First-principles data

| Crystal | Space group | Case | Theory | Remark | mh* (harmonic average over directions) [m0] |
|---|---|---|---|---|---|
| C4H4O2 | P21 | - | HSE06+D3 | doubtful | 2.640 |
| AlMg2NaSeS3 | Cm, monoclinic | (010) in-plane biaxial strain of +1% | r2SCAN | doubtful | 1.857 |
| HfSSe | P63mc, hexagonal | - | SCAN | - | 0.331 |
| N | Immm, orthorhombic | external pressure of 1.5 GPa | HSE06+D3 | doubtful | 4.224 |